DFT results

## ThPa2Pu3P6 (space group C2/m)
r²SCAN results
atomic volume: 23.3 Å3/atom

## Ti3SnC2 MAX phase
r²SCAN results
Bader volume averaged over Ti sites: 9.1 Å^3
Bader volume averaged over Sn sites: 25.6 Å^3
Bader volume averaged over C sites: 13.3 Å^3

## ZrCrAs (space group P-62m)
r²SCAN results
occupation n_4d per Zr atom: 3.3
occupied Zr 4d band center relative to the Fermi level: -2.46 eV
occupation n_3d per Cr atom: 5.1
occupied Cr 3d band center relative to the Fermi level: -1.94 eV
occupation n_4s per As atom: 1.5
occupied As 4s band center relative to the Fermi level: -12.30 eV

## SrAg2Se2 (space group R-3m)
r²SCAN results
electron effective mass in the ab plane: 0.11 m_e
me* along c: 0.14 m_e